DFT results

At the binary-encounter-Bethe (BEB) theory on Hartree-Fock orbitals with an ωB97M-V threshold level, gaseous SnMe3(SMe) (name: (methanethiolato)trimethyltin) (remark: not checked against measurements) shows a peak electron-impact total ionization cross section (TICS) of 19.6 Å² and an electron ionization (EI) cross-section peak energy of 66 eV.

At the RPBE//rev-vdW-DF2 level, atomic Ru adsorbed on Ru(10-15) (remark: the same calculation in rev-vdW-DF2 missed its lab check) shows a formation energy with solid elemental Ru as reference of 0.36 eV.

According to r²SCAN, decohesion between adjacent (01-12) planes in aluminum nitride in P6_3mc, no. 186 (wurtzite structure, a corrugated cut whose sides interlock by 0.61 Å, with N outermost on both sides) (remark: not checked against measurements; may depend on the slab's thickness) has a relaxed work of separation W_sep in the 1×1 surface cell (both surfaces combined) of 7.59 J/m².

According to r2SCAN-D4//ωB97X-D3(BJ), the gas-phase dissociation TaCl4(StBu) → TaCl3(StBu) + Cl (remark: not checked against measurements) has a BDE(0 K) of 3.60 eV.

According to rev-vdW-DF2, a 5-atom indium cluster supported on hydroxylated α-Al2O3(0001) bearing 15.3 bridging OH per square nanometre (lowest form found, unreacted with the surface) (remark: the same calculation in r2SCAN+rVV10 missed its lab check) has a cluster binding energy per atom vs. separated adatoms on the surface (positive = bound) of 0.74 eV, an adatom detachment energy (one atom, final state an isolated adatom) of 0.81 eV, an average energy per atom needed to remove all atoms of the cluster from the surface to vacuum as free atoms of 1.62 eV and a reaction energy for dissociation into adsorbed fragments of 3 and 2 atoms of 1.63 eV.

According to scalar-relativistic MP2, an isolated neutral F–Sc atom pair (lowest electronic state found, relative to the separate atoms) (remark: not checked against measurements) has a two-body interaction energy at 0.125 Å separation of 9525.0 eV, a two-body interaction energy at 0.15 Å separation of 6977.7 eV, a two-body interaction energy at 0.2 Å separation of 4045.2 eV, a two-body interaction energy at 0.25 Å separation of 2523.1 eV, a two-body interaction energy at 0.3 Å separation of 1677.6 eV and a two-body interaction energy at 0.35 Å separation of 1179.3 eV.

According to GGA-PBEsol, the band of the rock of CH2 bonded to C and N (mixed with the rock of CH3 bonded to C; rock of CH3 bonded to N; the higher in wavenumber of 2 such; 2 modes per cell) at the reacting site before the step O-H* + O-Hf(NEtMe)3* → (O)2Hf(NEtMe)2* + HNEtMe (earlier: Hf(NEtMe)4 binds at O-H and loses NEtMe as HNEtMe) on a-SiO2 terminated by OH at an areal density of 4.1 nm⁻² (1.5 nm² cell) (remark: not checked against measurements; one small patch, and a learned potential made the glass) has an I_IR per cell (E ⊥ surface) of 1.5 km/mol.

At the harmonic transition-state theory on RPBE//rev-vdW-DF2 level, H2* + I* → HI* + H* on the silicon-terminated (10-12) surface of TaSi2 shows a log10 of the reverse reaction rate per site in s⁻¹ at unit coverages and 300 °C of 8.2.